formula & symmetry & method & remark & result \\
\hline
Sc3Pt2Zn & P-3m1 & r2SCAN & - & dip position in the reflection spectrum 440 nm; dip reflectance 26 % \\
In6Sn5 & C2/m & r2SCAN & - & product of resistivity and electron mean free path along the least favourable axis 17.1 ×10⁻¹⁶ Ω m² \\
Sr2N2Cl & C2/c & r2SCAN & - & energy above hull (E_hull) 15 meV per atom; E_coh 4.27 eV per atom; ρ_calc 3.96 g/cc \\
ZrRh2Pt & P4/mmm & r2SCAN & - & average Bader charge of Zr 1.82 e; average Bader charge of Rh -0.46 e; average Bader charge of Pt -0.90 e \\
SrIrIn3 & Imma & r2SCAN & - & free-carrier plasma energy without interband screening 2.11 eV; lowest principal unscreened plasma frequency 1.96 eV; lowest-energy plasmon 11.05 eV; total solar absorptance of an opaque surface 50 %; luminous transmittance T_lum for a 10 nm thin film 26 %; width of the photon-energy range with hyperbolic dispersion 0.00 eV \\
Na3Cr3VO8 & C2 & r2SCAN+U & - & mh* along b 5.5 m_e; [10−1] hole mass 35 m_e \\
Ti4Ni2Ga5 & P2/m & r2SCAN & metallic, and in good metals electrons carry most of the heat & Pugh's ductility index (B/G) 1.80; longitudinal wave velocity 5.81 km s⁻¹; transverse sound velocity 3.28 km s⁻¹; average elastic wave velocity vm 3.65 km s⁻¹; TD 442 K; minimal lattice thermal conductivity (k_min) 1.1 W/mK \\
NaAgBiBr5 & C2/c & r2SCAN+rVV10 & - & NN Ag–Br separation 2.66 Å; NN Na–Br separation 2.81 Å; NN Bi–Br separation 2.85 Å \\